- Mg3CdS4 (magnesium cadmium sulfide) in P-43m, no. 215: LDA (remark: doubtful: it includes the strain energy of another functional's geometry) mixing energy relative to CdS and MgS in the F-43m structure -1.561 meV atom⁻¹